DFT results

Compound & Symmetry & System & Functional & Remark & Defect formation enthalpy ΔHf [eV] \\
\hline
tetragonal Y2CoNiB2N2 & P-4m2 & neutral Co antisite on the N site (Co_N), relative to the pure elements, supercell of 32 atoms & MACE-MPA-0 (machine-learned potential) & - & 4.83 \\
Zr2TiTe6 & - & neutral Zr-on-Te antisite (next to 2 Ti and 1 Zr) in a sheet, 27-atom cell, from the pure elements & PET-OMat-S (machine-learned potential) & - & 2.19 \\
monoclinic Ag6Zn6Sn & C2/m & neutral Zn vacancy defect (Vac_Zn) (site 2 of 3), relative to the pure elements, supercell of 26 atoms & PET-OMat-S (machine-learned potential) & - & 0.54 \\
Al2SnO5 & Cmcm & neutral Sn vacancy, 48-atom cell, from the pure elements & r²SCAN & - & 11.21 \\
cubic Li9NS3 & Pm-3m & neutral Li vacancy defect (Vac_Li) (8-fold site), relative to the pure elements, supercell of 52 atoms & GGA-PBEsol & - & 1.85 \\
monoclinic MgCd2Te3 & Cm & neutral Cd vacancy defect (Vac_Cd) (site 1 of 4), relative to the pure elements, supercell of 36 atoms & TM & doubtful: it includes the strain energy of another functional's geometry & 2.66 \\
orthorhombic MgHfPt2Sb2 & Fdd2 & neutral Hf antisite on the Pt site (Hf_Pt), relative to the pure elements, supercell of 24 atoms & PET-OMAD-S (machine-learned potential) & - & 4.36 \\
YZr2Zn & P4mm & neutral Y vacancy, 32-atom cell, from the pure elements & HSE & doubtful: it includes the strain energy of another functional's geometry & 1.38 \\
tetragonal Hf4CuZn & P4/mcc & neutral Hf antisite on the Cu site (Hf_Cu), relative to the pure elements, supercell of 24 atoms & r²SCAN & - & 1.15 \\
hexagonal HfZr2 & P6/mmm & neutral Zr antisite on the Hf site (Zr_Hf), supercell of 36 atoms, under zirconium-rich conditions & r²SCAN & - & -0.03 \\
cubic Zr2MoCu & Fm-3m & neutral Mo vacancy defect (Vac_Mo), relative to the pure elements, supercell of 32 atoms & GGA-PBEsol & - & 0.63 \\
rhombohedral Rb4CaBr6 & R-3c & neutral Ca vacancy defect (Vac_Ca), relative to the pure elements, supercell of 44 atoms & MACE-MPA-0 (machine-learned potential) & - & 6.03 \\
rhombohedral InMn2GaO6 & R3 & neutral In antisite on the Mn site (In_Mn) (site 1 of 2), relative to the pure elements, supercell of 40 atoms & r²SCAN & - & 1.45 \\
Cd2Zn3S5 & Cm & neutral S vacancy (site 2 of 5), 30-atom cell, from the pure elements & MACE-MPA-0+D3(BJ) (machine-learned potential) & - & 3.70 \\
tetragonal Sc4PS4 & I4/m & neutral S vacancy defect (Vac_S), relative to the pure elements, supercell of 36 atoms & GGA-PBEsol & - & 4.21 \\
CoPtSi & F-43m & neutral Si-on-Pt antisite, 24-atom cell, from the pure elements & LAK & doubtful: it includes the strain energy of another functional's geometry & 1.72 \\
cubic Ba4SrB3N6 & Im-3m & neutral N vacancy defect (Vac_N), relative to the pure elements, supercell of 28 atoms & GGA-PBEsol & - & 3.81 \\
tetragonal HfCuAl5 & P4/mmm & neutral Hf vacancy defect (Vac_Hf), relative to the pure elements, supercell of 28 atoms & optB88-vdW & doubtful: it includes the strain energy of another functional's geometry & 0.64 \\
W2SSe3 & Imm2 & neutral Li interstitial, 24-atom cell, from the pure elements & r²SCAN & doubtful: it includes the strain energy of another functional's geometry & -0.14 \\
rhombohedral Mg4Ag3 & R-3 & neutral Ag antisite on the Mg site (Ag_Mg) (next to 6 Ag and 2 Mg), supercell of 28 atoms, under silver-rich conditions & r²SCAN & - & -0.16 \\
Pb7S2Se2Te3 & C2/m & neutral Te-on-Se antisite, 42-atom cell, from the pure elements & PET-OMAD-S (machine-learned potential) & - & 0.40 \\
rhombohedral In7NAs6 & R3m & neutral In vacancy defect (Vac_In) (site 2 of 7), relative to the pure elements, supercell of 42 atoms & r2SCAN+D3(BJ) & doubtful: it includes the strain energy of another functional's geometry & 2.29 \\
trigonal GaAl5P4As2 & P3m1 & neutral Al antisite on the As site (Al_As) (next to 4 Al), relative to the pure elements, supercell of 36 atoms & DFT-LDA & doubtful: it includes the strain energy of another functional's geometry & 3.62 \\
tetragonal BaPdCuSb2 & P4/nmm & neutral Cu antisite on the Sb site (Cu_Sb) (5-fold site), relative to the pure elements, supercell of 30 atoms & GGA-PBEsol & - & 2.32 \\
tetragonal ScPd5Sb & P4/mmm & neutral Sc antisite on the Pd site (Sc_Pd) (10-fold site), relative to the pure elements, supercell of 28 atoms & PET-MAD-S 1.6 (machine-learned potential) & - & 0.03 \\
tetragonal Hf4GeSi & I422 & neutral Hf vacancy defect (Vac_Hf), relative to the pure elements, supercell of 24 atoms & PET-OMAD-S (machine-learned potential) & - & 3.30 \\
Mg2IrAl3 & R-3m & neutral Mg-on-Al antisite, 24-atom cell, from the pure elements & HSE & doubtful: it includes the strain energy of another functional's geometry & 0.48 \\
orthorhombic Y3Si & Pnma & neutral Y vacancy defect (Vac_Y) (3-fold site), supercell of 32 atoms, under yttrium-rich conditions & PET-OMAD-S (machine-learned potential) & - & 2.08 \\
rhombohedral Ti2SbTe2 & R-3m & neutral Te vacancy defect (Vac_Te), relative to the pure elements, supercell of 35 atoms & HSE06+D3(BJ) & doubtful: it includes the strain energy of another functional's geometry & 3.44 \\
tetragonal Hf12TiAl3 & P4/mmm & neutral Hf vacancy defect (Vac_Hf) (site 5 of 5), relative to the pure elements, supercell of 32 atoms & PET-MAD-S 1.6 (machine-learned potential) & - & 2.27 \\
monoclinic SnGeSi2O8 & P2 & neutral O vacancy defect (Vac_O) (site 1 of 4), relative to the pure elements, supercell of 24 atoms & r²SCAN & - & 4.96 \\
tetragonal Sr2MgPd4Si3 & P-4m2 & neutral interstitial Si (Si_i), relative to the pure elements, supercell of 40 atoms & HSE & doubtful: it includes the strain energy of another functional's geometry & 1.10 \\